Calculated properties

short-circuited ZrB2(0001)/Hf0.5Zr0.5O2(001)/ZrB2(0001) capacitor with a polar Pca2_1 film and B-terminated electrodes, 8 cation planes thick, ordered alloy, AlB2-type ZrB2 strained to fit the film, abrupt single-domain model, polarization counted from cubic fluorite, at the interface that the polarization points toward by r2SCAN+rVV10 (remark: not checked against measurements; the film reconstructed here) → areal density of contacts from the film's O to the electrode's B 7.6 per nm², shortest length of contacts from the film's O to the electrode's B 1.54 Å, mean length of contacts from the film's O to the electrode's B 1.57 Å, areal density of contacts from the film's Hf to the electrode's B 17.7 per nm², shortest length of contacts from the film's Hf to the electrode's B 2.41 Å, mean length of contacts from the film's Hf to the electrode's B 2.67 Å
short-circuited TiB2(0001)/HfO2(001)/TiB2(0001) capacitor with a polar Pca2_1 film and B-terminated electrodes, 8 cation planes thick, AlB2-type TiB2 strained to fit the film, abrupt single-domain model, polarization counted from cubic fluorite, at the interface that the polarization points toward by r2SCAN+rVV10 (remark: not checked against measurements; the film reconstructed here) → areal density of contacts from the film's O to the electrode's B 6.4 per nm², shortest length of contacts from the film's O to the electrode's B 1.53 Å, mean length of contacts from the film's O to the electrode's B 1.58 Å, areal density of contacts from the film's Hf to the electrode's B 35.7 per nm², shortest length of contacts from the film's Hf to the electrode's B 2.46 Å, mean length of contacts from the film's Hf to the electrode's B 2.72 Å